Calculations on tetragonal ZnVN2 (space group I-42d) with r²SCAN yield a bulk modulus of 179 GPa.
With r²SCAN, we obtain for Ti3V2Mo3C8 (space group P63/mmc) a bulk modulus of 315 GPa.